Sb1 Si1 Te3 [R-3], freestanding sheet, thickness 1 layer; r2SCAN+rVV10; electron affinity: 3.80 eV